Task: estimate the DFT (r2SCAN) result for HoMnB4 in Pbam.
Answer: bulk modulus 193 GPa

Q: What does DFT (r2SCAN) give for LiSi3N4 in Cmc2_1?
A: The bulk modulus is 163 GPa.

Task: estimate the r2SCAN+U result for MgW2O6 in C2/c.
Answer: bulk modulus 198 GPa

Q: What does DFT (r2SCAN) give for Co2Be9Si in P-4m2?
A: The bulk modulus is 168 GPa.